Simulation summary

| formula | symmetry | theory | lowest Γ-point optical phonon frequency (r2SCAN, negative if imaginary) [1/cm] | highest optical phonon frequency at the Gamma point calculated with r2SCAN without LO/TO splitting [1/cm] | lowest r2SCAN vibrational frequency among modes that double the unit cell (negative for an imaginary mode) [1/cm] | softest unstable phonon frequency calculated with the r2SCAN functional (negative, or 0 if there is none) [1/cm] | maximum phonon wavenumber at the r2SCAN level [1/cm] | phonon DOS centroid (r2SCAN) [1/cm] |
|---|---|---|---|---|---|---|---|---|
| AlB3C3 | R-3c | r2SCAN, harmonic | 122 | 1227 | 89 | 0 | 1327 | 699 |